First-principles data

formula  symmetry  case  method  result
GeCu₃  No. 194  -  LAK  electronic density of states near the Fermi level (within about 0.2 eV) 0.273 states/eV per atom
Ru₂Si (ruthenium silicide)  No. 189  -  DFT (LDA)  electronic density of states near the Fermi level (within about 0.2 eV) 0.777 states/eV per atom
Ta7Pt  I4/mmm  -  PBEsol+SOC  electronic density of states near the Fermi level (within about 0.2 eV) 0.705 states/eV per atom
YCo3B2  P6/mmm  at 20 GPa  DFT-PBEsol  electronic density of states near the Fermi level (within about 0.2 eV) 0.481 states/eV per atom
Cu-Al compound CuAl₃  No. 129  -  rev-vdW-DF2  electronic density of states near the Fermi level (within about 0.2 eV) 0.337 states/eV per atom
Y-Cu-Zn compound Y₂Cu₃Zn  No. 166  -  DFT-HSE06  electronic density of states near the Fermi level (within about 0.2 eV) 0.530 states/eV per atom
Ca₃GaO (calcium gallium oxide)  No. 221  biaxially strained by +1.6% in the (001) plane, cell otherwise fixed  DFT-PBEsol  electronic density of states near the Fermi level (within about 0.2 eV) 0.718 states/eV per atom; E(ε) − E(0) 4.067 meV per atom; mean in-plane normal stress in the tension-positive convention 1.854 GPa
ZrTi₂InB (zirconium titanium indium boride)  No. 123  -  AM05  electronic density of states near the Fermi level (within about 0.2 eV) 0.716 states/eV per atom